Calculated properties

According to DFT-PBEsol, the (100) face of BaCuBiAs in P4/nmm (d_slab = 10.9 Å) has a surface energy of 0.65 J/m2.
According to MS2, the neutral Xe(i) defect in anti-Th3P4-type Yb4As3 (28-atom supercell) has a density of states within about 0.4 eV of the Fermi level of 0.345 states/eV per atom.
At the DFT-r2SCAN level, the Ru(Ir) defect in SrIr2Ge2 in I4/mmm (sublattice concentration 1/10) shows a substitution energy of 0.19 eV.
According to PET-OMat-S (machine-learned potential), Sr3MnNi2O9 in P-3m1 has a bulk modulus of 113 GPa.
According to r2SCAN+SOC, Ga6PAs5 in C2 has a mean electron mass of 0.06 m_e.
According to r2SCAN+SOC, the Li(Ag) defect in AgCu7 in Fmmm (sublattice concentration 1/4) (remark: doubtful: it includes the strain energy of another functional's geometry) has a substitution energy of -0.50 eV.
According to HSEsol, the Hg(Al) defect (next to 1 Al and 4 Au) in Ba2Au2Al6Si3 in I4mm (sublattice concentration 1/12) has a density of states within about 0.4 eV of the Fermi level of 0.277 states/eV per atom.
At the TASK level, the Zn(S) defect in hexagonal GaS (25% Zn doping) shows a calculated gap between filled and empty levels of 0.000 eV.
According to DFT-r2SCAN, the neutral Pd(Zn) defect (site 1 of 5) in Ca2PdZn7 in P-4m2 (relative to the pure elements, supercell of 30 atoms) has a defect formation energy of -0.74 eV.
According to optB88-vdW, the Hf(Ti) defect in TiW7 in P4/mmm (sublattice concentration 1/4) (remark: doubtful: it includes the strain energy of another functional's geometry) has a substitution energy of 0.44 eV.
According to DFT-HSE06, Y3As2PO12 in C222 (remark: doubtful: the cell and its end members may not have kept one structure) has an energy of mixing from YPO4 and YAsO4 in the P6222 structure of 1.946 meV/atom.
According to DFT-HSE06, the (110) face of Sr4CaO5 in I4/m (d_slab = 22.6 Å) has an ionization energy of 4.20 eV.
According to DD-r2SCANH, the neutral V(H) defect (site 2 of 3) in LiH3Se2O6 in P1 (72-atom supercell) (remark: doubtful) has a calculated widest gap near the Fermi level of 4.001 eV. When undoped LiH3Se2O6 (Pc) is measured, the optical gap is 4.9 eV (single crystal, 298 K, approximate value, optical absorption edge).
According to DFT-r2SCAN, V substituting for Te in TeO3 in P6322 (1 in 12) has a substitution energy of -3.15 eV.
According to DFT-r2SCAN, Au3Cu5 in Cmmm has a volume of 13.9 Å³/atom.
According to DFT-r2SCAN, Te substituting for P (site 2 of 5) in In6P5As in Pm (1 in 10) (remark: doubtful) has a substitution energy of 0.82 eV.
At the DFT-PBEsol level, Bi substituting for Nb in KNbO3 in Amm2 (1 in 6) (remark: doubtful: the cell isn't fully relaxed) shows a substitution energy of 7.22 eV.
According to DFT-PBEsol, MgPd4Ag4 in I4/mmm has a volume of 15.6 Å³/atom.
According to DFT-HSE06, the (100) face of Ruddlesden–Popper NaLaTiO4 (d_slab = 7.5 Å) has a surface energy of 0.86 J/m2.
At the DFT-r2SCAN level, the (11-20) face of La2ZnCrO6 in R-3 (d_slab = 8.3 Å) shows a mean distance to the nearest neighbour of 1.971 Å, a distance between the film's outermost nuclei of 7.622 Å and a shortest distance between two atoms of 1.757 Å.
At the DFT-r2SCAN level, the (010) face of MoPt2Si2Ge in Pmc21 (d_slab = 9.3 Å) shows a mean distance to the nearest neighbour of 2.430 Å, a distance between the film's outermost nuclei of 7.806 Å and a shortest distance between two atoms of 2.360 Å.
According to DFT-r2SCAN, Al2MnWO8 in Cmmm has a largest spin moment on one atom of 2.592 μB.
At the DFT (LDA) level, ScHfN2 in P4/mmm shows a density of states within about 0.2 eV of the Fermi level of 0.211 states/eV per atom and a mean Fermi velocity of 9.192 10⁵ m/s.
At the r2SCAN+rVV10 level, the (100) face of Hf4Fe in I4/m (d_slab = 7.7 Å) shows a net moment of 0.15 μB/atom.
At the DFT-HSE06 level, the Y(Mg) defect in Mg2C3 in Pnnm (sublattice concentration 1/16) shows a calculated widest gap near the Fermi level of 2.056 eV and a calculated gap between filled and empty levels of 0.000 eV.
At the PET-MAD-S 1.6 (machine-learned potential) level, the (100) face of AlSb in P42/mnm (d_slab = 15.0 Å) shows a surface energy of 0.46 J/m2.
At the MACE-MPA-0 (machine-learned potential) level, the (010) surface of Ti2Ni2GeSi in Pmc21 (7.0 Å film) shows a surface energy of 2.15 J/m2.
According to DFT-PBEsol, the (100) face of FeCo3 in I4/mmm (d_slab = 5.2 Å) has a net moment of 2.02 μB/atom.
According to LC-ωPBE, Ga substituting for Si in Sr3SiO5 in P4/ncc (1 in 4) (remark: doubtful: the cell isn't fully relaxed) has a calculated widest gap near the Fermi level of 6.736 eV, a calculated gap between filled and empty levels of 0.000 eV, a net spin moment of the cell of 1 μB and a largest spin moment on one atom of 0.450 μB.
At the DFT-HSE06 level, the (10-11) surface of hexagonal FeGe in P6/mmm (4.8 Å film) shows a density of states within about 0.2 eV of the Fermi level of 0.258 states/eV per atom, a spin polarisation near the Fermi level of -19.48 % and a largest spin moment on one atom of 2.742 μB.
At the SevenNet-l3i5 (machine-learned potential) level, LaCo2Zn5 in Immm shows a bulk modulus of 87 GPa.
According to DFT-HSE06, a neutral Li interstitial in Ga2NP in Cm (24-atom cell, from the pure elements) (remark: doubtful: it includes the strain energy of another functional's geometry) has a defect formation energy of 0.70 eV.